Compound & Space group & System & Functional & Remark & Result \\
\hline
Co4Ir3 & R3m & (11-20)-oriented surface, 3.9 Å slab & PBEsol & - & mean nearest-neighbour distance 2.377 angstrom; vertical distance between the film's topmost and bottommost nuclei 2.502 angstrom; minimum atomic pair distance r_min 2.206 angstrom \\
InCuPd2 & P3m1 & (11-20)-oriented surface, 5.8 Å slab & r2SCAN & - & mean nearest-neighbour distance 2.566 angstrom; vertical distance between the film's topmost and bottommost nuclei 5.207 angstrom; minimum atomic pair distance r_min 2.463 angstrom \\
TiVCrMn & P4mm & (110) surface, 6.1 Å film & r2SCAN & doubtful & mean nearest-neighbour distance 2.513 angstrom \\
In3Se2 & Fdd2 & (100)-oriented surface, 9.1 Å slab & PBEsol & - & mean nearest-neighbour distance 2.715 angstrom; vertical distance between the film's topmost and bottommost nuclei 8.706 angstrom; minimum atomic pair distance r_min 2.685 angstrom \\
Fe4YAs2 & P42/mnm & (100)-oriented surface, 3.6 Å slab & PBEsol & - & mean nearest-neighbour distance 2.337 angstrom; vertical distance between the film's topmost and bottommost nuclei 2.965 angstrom; minimum atomic pair distance r_min 2.193 angstrom \\
Mo2Si3C5 & Imm2 & (010) surface, 7.6 Å film & r2SCAN & - & mean nearest-neighbour distance 1.857 angstrom; vertical distance between the film's topmost and bottommost nuclei 6.383 angstrom; minimum atomic pair distance r_min 1.796 angstrom \\
HfNbAg & P4/nmm & (001) surface, 9.6 Å film & r2SCAN & - & mean nearest-neighbour distance 2.877 angstrom; vertical distance between the film's topmost and bottommost nuclei 7.997 angstrom; minimum atomic pair distance r_min 2.831 angstrom \\
MnCo & P-3m1 & (10-10) surface, 8.5 Å film & PBEsol & doubtful & mean nearest-neighbour distance 2.384 angstrom; vertical distance between the film's topmost and bottommost nuclei 6.983 angstrom; minimum atomic pair distance r_min 2.375 angstrom \\